Relaxed structures from a DFT study of Hf(HI)NI3 adsorbed on Hf/N-terminated HfN(100)

They can include metastable forms and reference structures, such as a clean host or a free molecule. Learned potentials proposed many of the starting structures, and made any amorphous part.

A slab (HHf41I4N41), relaxed in rev-vdW-DF2 with the first 40 atoms held:
87
Lattice="10.1277 0 0 0 10.1277 0 0 0 27.5" pbc="T T F"
N 0.01 0 6
Hf 5.074 0 6
N 3.048 1.013 6
Hf 8.112 1.013 6
Hf 1.023 2.026 6
N 6.087 2.026 6
Hf 4.061 3.038 6
N 9.125 3.038 6
N 2.035 4.051 6
Hf 7.099 4.051 6
Hf 0.01 5.064 6
N 5.074 5.064 6
Hf 3.048 6.077 6
N 8.112 6.077 6
N 1.023 7.089 6
Hf 6.087 7.089 6
N 4.061 8.102 6
Hf 9.125 8.102 6
Hf 2.035 9.115 6
N 7.099 9.115 6
Hf 0.01 0 8.265
N 5.074 0 8.265
Hf 3.048 1.013 8.265
N 8.112 1.013 8.265
N 1.023 2.026 8.265
Hf 6.087 2.026 8.265
N 4.061 3.038 8.265
Hf 9.125 3.038 8.265
Hf 2.035 4.051 8.265
N 7.099 4.051 8.265
N 0.01 5.064 8.265
Hf 5.074 5.064 8.265
N 3.048 6.077 8.265
Hf 8.112 6.077 8.265
Hf 1.023 7.089 8.265
N 6.087 7.089 8.265
Hf 4.061 8.102 8.265
N 9.125 8.102 8.265
N 2.035 9.115 8.265
Hf 7.099 9.115 8.265
Hf 8.078 1.003 10.521
Hf 1.041 2.009 10.508
Hf 4.061 2.992 10.523
Hf 7.085 4.039 10.512
Hf 0.01 5.063 10.509
Hf 3.06 6.09 10.511
Hf 6.073 7.127 10.521
Hf 9.11 8.118 10.514
Hf 2.075 9.14 10.523
N 0.01 0.001 10.572
N 3.048 1.011 10.589
N 6.082 2.026 10.563
N 9.126 3.032 10.57
N 2.04 4.049 10.565
N 5.073 5.06 10.576
N 8.105 6.078 10.563
N 1.024 7.101 10.567
N 4.061 8.106 10.562
N 7.093 9.121 10.574
Hf 5.068 0.003 10.666
Hf 9.125 3.05 12.705
Hf 2.023 4.073 12.698
Hf 5.076 5.065 12.711
Hf 8.117 6.078 12.706
Hf 1.014 7.087 12.704
Hf 10.116 10.12 12.713
N 8.127 1.025 12.785
N 0.991 2.039 12.797
Hf 6.125 2.074 12.816
N 4.044 3.067 12.767
N 7.111 4.091 12.764
N 0.007 5.064 12.848
N 3.032 6.04 12.762
N 6.097 7.072 12.787
Hf 4.048 8.041 12.815
N 9.162 8.089 12.78
N 2.005 9.106 12.768
Hf 7.16 9.082 12.827
N 5.078 10.123 12.989
Hf 2.971 1.048 13.066
N 3.203 0.938 15.034
Hf 4.894 0.09 15.199
I 6.368 2.555 15.719
I 3.815 7.558 15.719
I 7.646 8.848 15.757
I 3.653 0.707 18.036
H 4.454 0.31 19.421

A slab (HHf41I4N41), relaxed in rev-vdW-DF2 with the first 40 atoms held:
87
Lattice="10.1277 0 0 0 10.1277 0 0 0 27.5" pbc="T T F"
N 0.01 0 6
Hf 5.074 0 6
N 3.048 1.013 6
Hf 8.112 1.013 6
Hf 1.023 2.026 6
N 6.087 2.026 6
Hf 4.061 3.038 6
N 9.125 3.038 6
N 2.035 4.051 6
Hf 7.099 4.051 6
Hf 0.01 5.064 6
N 5.074 5.064 6
Hf 3.048 6.077 6
N 8.112 6.077 6
N 1.023 7.089 6
Hf 6.087 7.089 6
N 4.061 8.102 6
Hf 9.125 8.102 6
Hf 2.035 9.115 6
N 7.099 9.115 6
Hf 0.01 0 8.265
N 5.074 0 8.265
Hf 3.048 1.013 8.265
N 8.112 1.013 8.265
N 1.023 2.026 8.265
Hf 6.087 2.026 8.265
N 4.061 3.038 8.265
Hf 9.125 3.038 8.265
Hf 2.035 4.051 8.265
N 7.099 4.051 8.265
N 0.01 5.064 8.265
Hf 5.074 5.064 8.265
N 3.048 6.077 8.265
Hf 8.112 6.077 8.265
Hf 1.023 7.089 8.265
N 6.087 7.089 8.265
Hf 4.061 8.102 8.265
N 9.125 8.102 8.265
N 2.035 9.115 8.265
Hf 7.099 9.115 8.265
Hf 5.075 0 10.511
Hf 8.129 1.031 10.507
Hf 0.998 2.065 10.523
Hf 4.049 3.05 10.512
Hf 7.145 4.051 10.523
Hf 3.012 6.064 10.522
Hf 6.098 7.075 10.512
Hf 9.134 8.068 10.521
Hf 2.021 9.101 10.511
N 0.01 0 10.572
N 3.037 1.014 10.566
N 6.089 2.03 10.565
N 9.127 3.039 10.587
N 2.032 4.051 10.565
N 5.078 5.063 10.575
N 8.112 6.072 10.566
N 1.017 7.083 10.575
N 4.06 8.095 10.562
N 7.106 9.115 10.569
Hf 0.006 5.058 10.659
Hf 3.052 1.003 12.703
Hf 6.065 2.013 12.698
Hf 5.073 5.067 12.711
Hf 4.06 8.107 12.706
Hf 7.087 9.116 12.704
Hf 0.018 10.106 12.712
N 8.098 0.98 12.794
N 1.033 1.995 12.767
N 4.096 3.022 12.766
Hf 2.092 4.038 12.815
N 7.07 4.035 12.766
N 3.065 6.085 12.791
Hf 8.066 6.112 12.818
N 6.049 7.1 12.768
Hf 1.057 7.152 12.824
N 9.111 8.116 12.788
N 2.049 9.152 12.771
N 5.074 10.125 12.851
N 0.016 5.073 12.98
Hf 9.091 2.962 13.065
N 9.207 3.198 15.023
Hf 10.043 4.876 15.21
I 2.578 3.771 15.739
I 7.57 6.315 15.739
I 1.307 7.666 15.734
I 0.017 4.537 18.363
H 8.722 5.18 18.86

A slab (HHf41I4N41), relaxed in rev-vdW-DF2 with the first 40 atoms held:
87
Lattice="10.1277 0 0 0 10.1277 0 0 0 27.5" pbc="T T F"
N 0.01 0 6
Hf 5.074 0 6
N 3.048 1.013 6
Hf 8.112 1.013 6
Hf 1.023 2.026 6
N 6.087 2.026 6
Hf 4.061 3.038 6
N 9.125 3.038 6
N 2.035 4.051 6
Hf 7.099 4.051 6
Hf 0.01 5.064 6
N 5.074 5.064 6
Hf 3.048 6.077 6
N 8.112 6.077 6
N 1.023 7.089 6
Hf 6.087 7.089 6
N 4.061 8.102 6
Hf 9.125 8.102 6
Hf 2.035 9.115 6
N 7.099 9.115 6
Hf 0.01 0 8.265
N 5.074 0 8.265
Hf 3.048 1.013 8.265
N 8.112 1.013 8.265
N 1.023 2.026 8.265
Hf 6.087 2.026 8.265
N 4.061 3.038 8.265
Hf 9.125 3.038 8.265
Hf 2.035 4.051 8.265
N 7.099 4.051 8.265
N 0.01 5.064 8.265
Hf 5.074 5.064 8.265
N 3.048 6.077 8.265
Hf 8.112 6.077 8.265
Hf 1.023 7.089 8.265
N 6.087 7.089 8.265
Hf 4.061 8.102 8.265
N 9.125 8.102 8.265
N 2.035 9.115 8.265
Hf 7.099 9.115 8.265
Hf 5.059 0.016 10.514
Hf 8.152 1.038 10.523
Hf 4.027 3.029 10.521
Hf 7.118 4.034 10.508
Hf 0.01 5.017 10.523
Hf 3.034 6.064 10.512
Hf 6.087 7.088 10.509
Hf 9.137 8.115 10.511
Hf 2.022 9.152 10.521
N 0.01 0.004 10.562
N 3.042 1.018 10.574
N 6.087 2.026 10.572
N 9.125 3.037 10.588
N 2.031 4.052 10.563
N 5.075 5.058 10.57
N 8.117 6.074 10.565
N 1.022 7.085 10.576
N 4.054 8.103 10.563
N 7.1 9.127 10.567
Hf 1.017 2.029 10.666
Hf 6.065 2.018 12.713
Hf 5.074 5.076 12.705
Hf 8.1 6.098 12.698
Hf 1.026 7.09 12.712
Hf 4.066 8.103 12.706
Hf 7.091 9.112 12.704
Hf 3.109 0.98 12.827
N 8.082 1.004 12.768
N 4.076 3.051 12.785
Hf 2.074 4.099 12.816
N 7.068 4.065 12.797
N 10.121 5.092 12.767
N 3.06 6.116 12.764
N 6.084 7.09 12.848
N 9.109 8.066 12.762
N 2.046 9.098 12.787
N 5.111 10.115 12.78
Hf 10.125 10.066 12.815
N 1.027 2.021 12.989
Hf 9.048 3.073 13.066
N 9.281 2.963 15.033
Hf 0.844 2.115 15.198
I 2.318 4.58 15.718
I 9.892 9.584 15.719
I 3.596 0.745 15.757
I 9.742 2.727 18.046
H 0.424 2.328 19.425
